Calculated properties

Compound; Symmetry; Case; Theory; Remark; Result
InGaZnO4; P2/m; pair made of O-site N and Ga-site Si, Ga and Zn ordered in rows, charge 0, on the O site with 2 Ga at 1.90 Å and 2 Zn at 1.99 to 2.34 Å, atom: O with 1 Si at 1.66 Å and 2 Zn at 2.03 to 2.05 Å, 1.7 Å from the defect; r2SCAN ΔSCF; such values missed their lab check; "oxygen 1s core-electron binding energy minus its value at the same site in the defect-free lattice 0.46 eV; O 1s core-level binding energy shift relative to the average over O sites in the perfect crystal 0.54 eV; initial-state O 1s binding-energy shift with respect to the corresponding site in the pristine crystal 0.14 eV; final-state contribution to the O 1s core-level shift relative to the same site in the perfect crystal 0.32 eV"
hydroxylated (101) surface of α-cristobalite SiO2, 4.9 OH nm⁻², all single silanols; -; "reaction O-Co(C5H5)* + H2O → O-Co(OH)* + CpH (co-reactant's ligand exchange; following O-H* + CoCp2 → O-Co(C5H5)* + CpH; the grafted Co is bonded to one O and one OH of the surface), 1.63 nm² slab cell"; HSE06-D3(BJ)//r2SCAN+rVV10; "r2SCAN+rVV10 missed its lab check on barriers; a spin crossing wasn't calculated; its electronic state is in doubt; the reference surface isn't in its lowest form; the reference surface relaxed to a lower form"; "ΔE‡ (from the adsorbed state) 0.86 eV; Ea,overall incl. desorption (largest energy increase from any state to a later one) 1.39 eV"